crystal & case & functional & remark & O 1s binding energy shift in the initial-state approximation, relative to the O mean in the pristine film [eV] & O 1s binding energy shift without final-state effects, relative to the same atom in the absence of the defect [eV] \\
\hline
low-density amorphous InGaZnO$_4$ (5.53 g/cm³) & O atom (of a hydroxyl; neighbours Zn at 1.96 Å (which has 5 O), Zn at 2.11 Å (5 O), In at 2.26 Å (5 O); H at 0.974 Å; 0.97 Å from the defect) at interstitial H (charge +1; as a hydroxyl; nearest metals Zn at 2.3 Å, Zn at 2.4 Å, In at 2.5 Å, Ga at 2.7 Å and Ga at 3.4 Å) & DFT-r2SCAN & not checked against measurements; a learned potential made the glass; without the cell's charged background, about 0.2 eV higher per unit of positive charge; with the core hole its sign may differ & 0.89 & 1.29 \\